Computed values

Ca2(O2)Cl2 (C2/m) was studied in hybrid DFT (HSE06), where its calculated band gap equals 5.03 eV.